Simulation summary

HSE06 on r2SCAN geometries gives an In atom (bonded to 5 O; 2.56 Å from the defect) at an O vacancy holding one H (charge -1; as H on metal; the missing O was bonded to 2 In and 1 Ga; nearest metals Ga at 2.1 Å, Ga at 2.3 Å, In at 2.6 Å, In at 2.8 Å and In at 3.5 Å) in InGaZnO$_{4}$ (amorphous) (remark: such values missed their lab check, which had only other elements; a learned potential made the glass; it may ionize in a larger cell; metals trap two of the electrons, and in HSE06 such forms are almost never as stable as charge +1) a quadrupole coupling C_Q of ¹¹⁵In of -260 MHz.